{"formula": "Ba2InNpS6", "sg": "P2_1/c", "xc": "r2SCAN+rVV10", "per-atom electron population of the occupied Np(5f) states": 3.9, "neptunium 5f band centre (filled states only, valence band top at zero) [eV]": -1.22, "per-atom electron population of the occupied S(3p) states": 4.8, "sulfur 3p band centre (filled states only, valence band top at zero) [eV]": -2.02}
{"formula": "LaRuP2", "sg": "P2_1/m", "xc": "r2SCAN", "nearest-neighbour spacing d(P–P) [angstrom]": 2.32, "minimum Ru–P interatomic distance [angstrom]": 2.32, "minimum La–P interatomic distance [angstrom]": 2.89}